Calculated properties

wurtzite aluminum nitride, Hf_{Al}-Y_{Al} associate, charge 0, spin 1/2, about C1 symmetry, nucleus: Al with 4 N at 1.87 to 1.89 Å, 3.18 Å from the atom with the most spin by PBEsol on HSE06 geometries -> quadrupole coupling eQVzz/h of ²⁷Al 1.82 MHz, net spin on the atom (in its Voronoi cell) 0.007 electrons